DFT results

Crystal & Symmetry & Case & Functional & Result & observed \\
\hline
BaZnSiS4 & Ama2 & - & HSE06 hybrid DFT & calculated E$_{g}$ (direct) 4.01 eV & - \\
Ag1 F3 & C222$_{1}$ & spin-unpolarized & r2SCAN meta-GGA & ρ 4.88 g/cm^3; crystal binding energy relative to isolated atoms 2.51 eV/atom & - \\
SiC & Imm2 & - & DFT (PBE) & ρ 3.11 g/cm^3; crystal binding energy relative to isolated atoms 6.33 eV/atom & SiC (phase not stated): density = 3.22 g/cm³ (298 K), cohesive energy = 295 kcal/mol \\
Al1 O3 V1 & R3c & - & r2SCAN+rVV10 & ΔE$_{f}$ -2.98 eV/atom & - \\
Cd1 K1 P1 & P$\bar{6}$m2 & - & r2SCAN meta-GGA & rigidity modulus 20 GPa; Young's modulus (Y) 50 GPa & - \\
Ba2NiTcO6 & P63mc & - & HSE06 hybrid DFT & HSE06 band gap 1.36 eV & - \\
La2AgAl & Fm-3m & - & DFT (PBE) & net magnetic moment μ 0.00 Bohr magnetons per atom & - \\
Ba2 Se4 Zr1 & I4/mmm & - & r2SCAN+rVV10 & ΔE$_{f}$ -2.05 eV/atom & - \\
Fe2MnGa & Cmcm & - & r2SCAN meta-GGA & ΔE$_{f}$ -0.11 eV/atom & - \\
V2NiSb6 & I4/m & - & r2SCAN meta-GGA & maximum local moment m$_{max}$ 1.66 Bohr magnetons; magnetization 0.00 T; magnitude of the spin polarization at the Fermi level 0.0 %; energy of the lowest non-ferromagnetic order relative to the ferromagnetic state -38 meV per magnetic atom & - \\
La2 O9 Y4 & C2/m & - & r2SCAN meta-GGA & ρ 5.81 g/cm^3; crystal binding energy relative to isolated atoms 7.10 eV/atom & - \\
calcite LuBO$_{3}$ & - & - & r2SCAN+U & calculated E$_{g}$ (direct) 6.11 eV & - \\
Cs2PtTe2 & Immm & - & r2SCAN+rVV10 & average volume per atom 37.5 Å^3/atom & - \\
Ag4 Ga1 P5 & I$\bar{4}$ & - & the learned potential PET-MAD, at its own relaxed structure and not DFT's & V$_{0}$ (MLIP-relaxed structure) 18.52 Å^3/atom; ML-potential energy of formation for structures optimised with the same potential -0.064 eV/atom; energy relative to competing phases from a machine-learning potential at its own optimized geometries 67 meV per atom & - \\
TlBa2LaCu2O7 & Pmm2 & - & r2SCAN meta-GGA & ρ 7.33 g/cm^3; energy relative to competing phases -20 meV per atom; crystal binding energy relative to isolated atoms 4.95 eV/atom & - \\
Os2 Sc1 & Fd$\bar{3}$m & compare: structure & PBE against the same structure & PBE energy above the lower-lying structure in the trial's report 70 meV per atom & - \\